First-principles data

compound & case & method & d(C–C) [Å] & shortest C–H bond distance [Å] & longest C–H bond length [Å] \\
\hline
gaseous C2H5 & name: ethyl radical & ωB97X-D3(BJ) & 1.487 & 1.083 & 1.101 \\